compound & symmetry & case & theory & remark & result \\
\hline
RuReO4 & Pc & - & r2SCAN & - & atomic volume 10.7 Å³ per atom \\
BiHg3O4I & R3 & - & optB86b-vdW & - & crystallographic density Dx 7.01 g/cm3; energy relative to the most stable decomposition products 196 meV atom⁻¹ \\
Na9Sm6NbO16 & P2 & - & HSE06 & 4f levels left out & calculated E_gap 4.63 eV \\
Th7Rh3 & P6_3mc & - & r2SCAN & - & net spin moment 0.00 μ_B/atom \\
Co2O(PO4) & Imma & - & r²SCAN+U & - & net spin moment 0.62 μ_B/atom \\
NpHfC2 & Fm-3m & - & r²SCAN+rVV10 & - & atomic volume 12.5 Å³ per atom \\
YAc3Te6 & P2_1/m & - & r²SCAN+rVV10 & - & E_f -1.85 eV atom⁻¹ \\
Cs2BeMn2Se4 & P4_2/mcm & - & r²SCAN+rVV10 & - & largest atomic magnetic moment 4.17 μ_B; μ0M 0.00 T; lowest energy among non-FM spin configurations, referenced to FM -109.4 meV per magnetic atom \\
beta1-K2ThF6 & - & - & r²SCAN+rVV10 & - & E_f -3.93 eV atom⁻¹ \\
CsCu3ZrS4 & C2221 & - & HSE06 & - & calculated E_gap 2.88 eV \\
Co2Ni2Zn & I4/mmm & - & r2SCAN & - & E_f -0.07 eV atom⁻¹ \\
CuCrF6 & R-3 & - & r²SCAN+U & - & crystallographic density Dx 4.31 g/cm3; energy relative to the most stable decomposition products -28 meV atom⁻¹ \\
Mn6Cr2O9 & R-3 & double counting: following, kelvin: 600 & PBEsol+DMFT at 600 K & - & share of the density of states projected onto magnetic ions at the poorer gap edge in dynamical mean-field theory (0 if there is no gap or a wide band sets it) 40 %; DMFT average long-lived local moment per Mn atom 4.8 μ_B \\
NdThOs3Si3 & P4/nmm & - & r2SCAN & - & crystallographic density Dx 11.51 g/cm3; energy relative to the most stable decomposition products 32 meV atom⁻¹; Fermi-level density of states 0.47 per eV per atom \\
double perovskite Ca2FeOsO6 & P2_1/c & - & PBE & - & E_f -1.94 eV atom⁻¹ \\
BaAuBr & Pnma & - & r²SCAN+rVV10 & - & atomic volume 30.2 Å³ per atom \\